First-principles data

* rutile SnO₂, zinc replacing tin neighboring zinc replacing tin, charge -3, spin 1/2, about Cs symmetry, nucleus: Zn with 6 O at 2.01 to 2.15 Å, part of the defect, 2.15 Å from the atom with the most spin: DD-PBE0 on HSE06 geometries eQV_zz/h (⁶⁷Zn) 8.81 MHz, Voronoi atomic spin population ρ -0.002 electrons